Simulation summary

substitutional silicon on the inner nitrogen sublattice of a free-standing WSi₂N₄ monolayer | r²SCAN+rVV10 (remark: the same atoms are lower as another defect; such values missed their lab check) | (0/−1) thermodynamic transition level above the valence band edge: 0.44 eV | (0/−1) thermodynamic transition level below the conduction band edge: 1.80 eV | (0/-1) charge transition level relative to the vacuum level: -4.77 eV
WSi₂ (tungsten disilicide) in I4/mmm, #139, Si lattice sites left vacant at random, 5.8 defects per 100 lattice sites, i.e. 9% of the Si sublattice | LDA on PBEsol geometries | density of states at the Fermi level: 0.40 states/(eV atom)